Task: estimate the r2SCAN meta-GGA result for hexagonal ZnO (P63mc) with Ti substituting for 6.25% of the Zn atoms (2.6×10²¹ cm⁻³) (periodic array of neutral dopants, at the undoped r2SCAN lattice, site symmetry m, no spin-orbit coupling) (remark: not checked against measurements; another form is close in energy, and other methods may prefer it).
Answer: shift of the valence band edge on doping (aligned at the host's cores) -0.023 eV, spectral weight kept by the valence band edge 74 %, share of the valence band edge on Ti 0.2 %, spin splitting of the valence band edge (minority minus majority) 0.002 eV, shift of the conduction band edge on doping (aligned at the host's cores) 0.006 eV and spectral weight kept by the conduction band edge 96 %

Q: What does DD-PBE0 on HSE06 geometries give for iridium at the aluminum position in alpha-Al₂O₃ (charge +1, spin 1/2, about C3 symmetry, nucleus: Al with 6 O at 1.81 to 2.07 Å, 2.72 Å from the atom with the most spin)?
A: The quadrupole coupling eQVzz/h of ²⁷Al is 7.45 MHz and the net spin on the atom (in its Voronoi cell) is 0.000 electrons.

Q: What does optB88-vdW//rev-vdW-DF2 give for the dissociation of adsorbed AlH(Me-amd) into adsorbed AlH and adsorbed Me-amd on Al/Ru-terminated RuAl(110) (Me-amd: N,N'-dimethylacetamidinate) (remark: the same calculation in rev-vdW-DF2 missed its lab check; only an estimate, as no saddle converged)?
A: The activation barrier from the adsorbed reactant is 1.05 eV.

Task: estimate the ωB97X-D3(BJ) result for the gas-phase reaction of RuCl₂(CO)₂ with CH₃OH giving the oxidative-addition product RuH(CH₃O)Cl₂(CO)₂.
Answer: reaction entropy at 298 K and 1 bar -166.2 J/(mol K) and zero-point contribution to the reaction enthalpy -1.5 kJ/mol

Task: estimate the RPBE result for Mo_Co at the Σ11 (113)[11̄0] symmetric tilt grain boundary in CaF2-type CoSi₂ (one solute atom per 0.94 nm²) (remark: not checked against measurements).
Answer: segregation energy from its most stable form, off the lattice sites beside an empty Co site, in bulk CoSi2 (negative if bound) (most stable site) -1.51 eV

Task: estimate the r²SCAN ΔSCF on r²SCAN+rVV10 geometries result for an O atom (in C10H10LaO3; bonded to O and C; one of 2 alike) of the adsorbed product of the step O-La(C5H5)2* + O3 → O-La(C5H5)(C5H5O3)* (earlier: LaCp3 binds at O-H and loses Cp as CpH) on (101)-oriented α-cristobalite SiO₂ with a single-silanol surface concentration of 4.9 × 10¹⁴ cm⁻² (coverage 0.61 per nm²) (remark: its lab check passed, but had no case like this; the product may have lower forms).
Answer: initial-state part of the O 1s shift (relative to the substrate's own line) 1.10 eV

Q: What does HISS give for iron at the hafnium position in ordered Hf₀.₅Zr₀.₅O₂ (Pc) (net spin 5 μB at charge -1 and 4 μB at charge -2) (remark: this method missed its lab check)?
A: The transition level above valence band (-1/-2) is 3.65 eV and the transition level below conduction band (-1/-2) is 2.85 eV.

Q: What does transition-state theory with Eckart tunneling on ωB97M-V//ωB97X-D3(BJ) give for the gas-phase abstraction Cu(P(CH3)3)(acac) + H → Cu(P(CH2)(CH3)2)(acac) + H2 (acac: acetylacetonate) (remark: not checked against measurements)?
A: The log10 of the reaction probability per collision (100 °C, high-pressure limit) is -6.7, the log10 of the reaction probability per collision (200 °C, high-pressure limit) is -5.8, the log10 of the reaction probability per collision (300 °C, high-pressure limit) is -5.2 and the log10 of the reaction probability per collision (400 °C, high-pressure limit) is -4.7.